DFT results

[hybrid DFT (HSE06)] Ta₃Cr₂ [I4/mmm, #139], constrained to the Ta₃Mo₂ lattice: density of states within about 0.2 eV of the Fermi energy = 0.953 states/eV per atom
[DFT-PBEsol] TlCu₃O₂ [P2, #3]: volume per atom = 15.7 Å3/atom
[optB88-vdW] LaNiSb [P63/mmc]: density of states within about 0.2 eV of the Fermi energy = 0.471 states/eV per atom
[DFT (r2SCAN)] HfZr₃Ag₈ [Immm, #71]: density = 9.718 g/cm3, mean NN distance = 2.876 Å, lattice constant a = 4.994 Å, lattice parameter b = 9.005 Å, cell parameter along the c axis = 9.993 Å, mean bond length between the Ag site and its 10 nearest neighbours = 2.927 Å
[PET-MAD-S 1.6 (machine-learned potential)] Sn₂Ge₃S₂Se₃ [R3m, #160], at p = 1 GPa (remark: without LO-TO splitting): ω_max(Γ) = 267 cm^-1
[PET-OMAD-S (machine-learned potential)] HgScAu2Si2 [P-6m2], +3% biaxial strain in the (0001) plane: lowest optical phonon frequency at Γ (imaginary shown as negative) = 57.59 cm^-1
[DFT-PBEsol] Li₂TeS [Cm, #8] (remark: doubtful: it relaxed to a cell whose proportions differ from the given one's by over 8%): volume per atom = 22.4 Å3/atom
[hybrid DFT (HSE06)] vacancy-ordered double perovskite Rb2PbCl6 [Fm-3m], on the lattice of Rb2PoCl6: calculated band gap Eg = 2.46 eV
[DFT (r2SCAN)] MgCdZn₃S₅ [R3m, #160], (0001)-plane biaxial strain: +2%, cell clamped out of plane: mean NN distance = 2.394 Å, shortest center-to-vertex distance in the Zn coordination polyhedron = 2.349 Å, distance from Zn to its farthest first-shell neighbor = 2.411 Å
[hybrid DFT (HSE06)] Mg₂ZnCu₂O₅ [Imm2, #44], constrained to the Mg₂ZnCd₂O₅ lattice (remark: doubtful): calculated band gap Eg = 1.87 eV
[DFT (r2SCAN)] Sc₆O [P-31m, #162]: lowest optical phonon frequency at Γ (imaginary shown as negative) = 150.6 cm^-1
[PET-OMat-S (machine-learned potential)] W₃VC₂N₂ [R-3m, #166]: elastic constant C44 = 155.0 GPa, Poisson's ratio νH in the Hill approximation = 0.329, polycrystalline longitudinal sound velocity = 5.915 km/s, polycrystalline transverse sound velocity = 2.988 km/s, Debye temperature from elastic wave velocities = 461.4 K
[PET-OMAD-S (machine-learned potential)] LaCuSn₃ [I4mm, #107] (remark: doubtful: it relaxed to a cell whose proportions differ from the given one's by over 8%): formation energy = -0.39 eV/atom
[PET-MAD-S 1.6 (machine-learned potential)] SrTiPt2Al [I-4m2]: elastic constant C44 = 43.73 GPa, Poisson's ratio νH in the Hill approximation = 0.331, polycrystalline longitudinal sound velocity = 4.030 km/s, polycrystalline transverse sound velocity = 2.024 km/s, Debye temperature from elastic wave velocities = 247.5 K
[HSE06+D3(BJ)] BiRhCl₆ [C2, #5], constrained to the BiRhBr₆ lattice: calculated band gap Eg = 2.83 eV
[B3LYP] CsRbAuSb [P2₁/m, #11]: calculated direct band gap = 1.951 eV